Compound	Symmetry	Method	Maximum distance from Cu to its first-shell neighbors [Å]
C₁₀H₁₂Br₂CuN₄O₂	P1̄	r²SCAN+D3(BJ)	2.004